Calculated properties

crystal & space group & functional & remark & max. atomic moment [μ_B] & magnetization [T] & magnitude of the spin polarization at the Fermi level [%] & ferromagnetic stabilization energy relative to the lowest competing magnetic order [meV per magnetic atom] \\
\hline
Tl3O2 & P-3m1 & r2SCAN+rVV10 & the magnetic order is undecided & 0.10 & 0.03 & 7 & 1 \\